MACE-MPA-0 (machine-learned potential) run on TiNbCu4 (space group F-43m) finished: formation energy from the elements = 0.04 eV per atom
GGA-PBE run on SbAgF4 (space group R-3m) finished: formation energy from the elements = -1.79 eV per atom
GGA-PBEsol run on ZrHf2GeO8 (space group P2/m) finished: formation energy from the elements = -3.10 eV per atom
GGA-PBE run on Ti2CrN3 (space group C2/c) (remark: doubtful: it includes the strain energy of another functional's geometry) finished: formation energy from the elements = -1.32 eV per atom